crystal, space group, system, method, CBM depth below vacuum [eV]
ScInN2, P3m1, "(11-20) surface, 8.9 Å film", HISS, 2.8